Simulation summary

| Compound | Symmetry | System | Method | Remark | E(5+/3+) - E_VBM [eV] | E_CBM - E(5+/3+) [eV] |
|---|---|---|---|---|---|---|
| orthorhombic Sb2Se3 | Pnma | Mo interstitial defect | DD-RSH-CAM | a lower state may be missing; less sure for a partly filled d or f shell; a charge may not be stable; an unsure finite-size correction; this method missed its lab check | 0.09 | 1.29 |